First-principles data

MoS₃, isolated sheet | HSE03 | computed minimum direct energy gap: 1.989 eV
Sr₃LaTa₃O₁₂ (R3m) | HSE06@PBE | computed minimum direct energy gap: 5.022 eV